Computed values

With r2SCAN ΔSCF on r2SCAN+rVV10 geometries, we obtain for a surface Al atom (bonded to 3 O, and to Br of the adsorbate; 0.5 Å above the adsorbate-free surface's top heavy atom) beside reacted SiBr4 (split into Br3Si (on Al and O) and Br (on Al)) on bare alpha-Al2O3 (0001) (adsorption density 0.73 nm⁻²) (remark: its lab check passed, but had no case like this; its calibration, in a metal, may not carry over; other products may be lower) an E_B(Al 2p3/2) (adsorbate-free surface E_vac = 0, calibrated to one experimental line) of 77.88 eV.